GaCo3Mn2(001) surface [Immm]
functional: RPBE
DFT-RPBE adsorption energy E_ads of N: -1.15 eV

NiTiSm(001) surface [P4/nmm]
functional: RPBE
DFT-RPBE adsorption energy E_ads of N: -1.70 eV

L12 Ni3Ge(111) surface [Pm-3m], slab: large
functional: RPBE
DFT-RPBE adsorption energy E_ads of N: 0.25 eV
DFT-RPBE adsorption energy E_ads of O: 0.52 eV
nitrogen adsorption energy minus oxygen adsorption energy calculated with the RPBE functional: -0.272 eV

Ga3RhY3(20-1) surface [C2/m]
functional: RPBE
DFT-RPBE adsorption energy E_ads of N: -1.17 eV

Zr2ScN2(103) surface [Immm]
functional: RPBE
DFT-RPBE adsorption energy E_ads of N: -3.45 eV

Y3GeN2(10-10) surface [P6_3/mmc]
functional: RPBE
DFT-RPBE adsorption energy E_ads of N: -0.67 eV

InSc3S(101) surface [Pnma]
functional: RPBE
DFT-RPBE adsorption energy E_ads of N: -3.02 eV

Al6Co5(100) surface [Immm]
functional: RPBE
DFT-RPBE adsorption energy E_ads of N: -0.63 eV